First-principles data

PBEsol on rescaled r2SCAN geometries (VASP) predicts that Y on Ga's site at the intrinsic stacking fault on (111) in GaP (F-43m, cubic) (charge 0, relative to its site in the bulk) (remark: not checked against measurements) has a site energy at 0.4 Å from the fault center toward the cation face (hexagonal stacking) of -0.179 eV and a site energy at 2.8 Å from the fault center toward the anion face (hexagonal stacking) of -0.065 eV.

PW6B95-D3(BJ)//ωB97X-D3(BJ) gives the gas-phase reaction HfCp2Cl2 + Si(NH2)3 → HfCp2Cl + SiCl(NH2)3 (second reactant: a molecular model of a K centre, which is a threefold Si with an unpaired electron; surface modeled: silicon nitride) (remark: not checked against measurements; strong spin-orbit coupling is left out) an enthalpy change from reactants to products at 298 K of -39.1 kJ mol⁻¹.

transition-state theory with Eckart tunneling on PBE0-D3(BJ)//ωB97X-D3(BJ) gives the gas-phase proton-transfer reaction Zn(CH3)2 + CH3OH → Zn(CH3O)(CH3) + CH4 (remark: the same calculation in ωB97M-V missed its lab check on rates) a log10(k∞/cm³ molecule⁻¹ s⁻¹) at 100 °C of -21.0, a log10(k∞/cm³ molecule⁻¹ s⁻¹) at 200 °C of -19.4, a log10(k∞/cm³ molecule⁻¹ s⁻¹) at 300 °C of -18.3 and a log10(k∞/cm³ molecule⁻¹ s⁻¹) at 400 °C of -17.5.

rev-vdW-DF2//r2SCAN+rVV10 predicts that the reaction [C5H7O2]* + HfCp2Me2 → Me* + [C5H7O2]Hf(C5H5)2Me* (HfCp2Me2 = bis(cyclopentadienyl)dimethylhafnium) at a full inhibitor layer of acetylacetone (enol) (bound by Hacac + OH* → C5H7O2* + H2O; 3.3 per nm²) on amorphous HfO2 with 6.7 OH per nm² (1.19 nm² cell) (remark: not checked against measurements; a product has no bond to the surface, and might desorb; one patch of a glass that a learned potential made) has a reaction energy with the products still adsorbed, referenced to the separated reactants of -0.04 eV.

DFT (r2SCAN) predicts that the vacancy-H pair (Vac(W)–H(i)) in 2H-Se2W (2H polytype, at the measured lattice, charge -1, C2v symmetry) (remark: the ground state's spin is unsure; may depend on the cell's size and k-points) has a mean H–W distance (defect H to 2 W neighbours) of 1.857 angstrom and a total spin magnetic moment of 0 μB.

r2SCAN+rVV10 gives an isolated slab with 6 metal-atom layers built from bulk ferroelectric Pca21 ZrO2 in the (001) orientation (polar axis c, 1×2 cell, with 2 × (OH⁻ added on the positive face and H⁺ added on the negative face) per 53 Å² cell) (remark: not checked against measurements) a ⟨dM–O⟩ for μ_2-O at the positive polar surface of 2.00 angstrom, a ⟨q_Bader⟩ of O_2c at the positive polar surface of -1.29 e, a ⟨dM–O⟩ for μ_3-O at the positive polar surface of 2.19 angstrom, a ⟨q_Bader⟩ of O_3c at the positive polar surface of -1.28 e, a ⟨dM–O⟩ for μ_4-O at the positive polar surface of 2.24 angstrom and a ⟨q_Bader⟩ of O_4c at the positive polar surface of -1.38 e.

r2SCAN-D4//ωB97X-D3(BJ) predicts that Ru(CH2CHCHCH2)(CO)2 + HCl → RuH(CH2CHCHCH2)Cl(CO)2 (gas phase, oxidative addition) (remark: the same calculation in ωB97M-V missed its lab check on activation energies; part of the path wasn't followed, so the barrier may be higher) has an enthalpic barrier at 298 K from infinitely separated reactants along the singlet reaction path of -29.4 kJ mol⁻¹.

DD-PBE0 predicts that H interstitial in low-density amorphous InGaZnO4 (4.75 g/cm³) (168-atom sample no. 3, Fermi level at the conduction band minimum, against ½H2) (remark: a learned potential made the glass; not checked against measurements; includes a lasting rearrangement of the glass) has a formation energy E_f at the most favorable site for OH with two neighboring trapped electrons at charge -1 of -0.62 eV.